Calculated properties

zinc-blende GaP [F-43m], O on P's site next to O on P's site, charge +2, C2v symmetry
functional: PBEsol at r2SCAN's lattice
mean bond length d_O–Ga from the second O of the defect pair to its 3 nearest Ga atoms (64-atom host supercell, 1×1×1 k-mesh): 2.015 angstrom
⟨d(O–Ga)⟩ over 3 Ga neighbors of one of the two O in the defect (64-site cell, single k-point): 2.010 angstrom